First-principles data

C16H8F6O6S2 (space group P-1, No. 2), at 1.5 GPa / DD-r2SCANH / computed band gap: 3.91 eV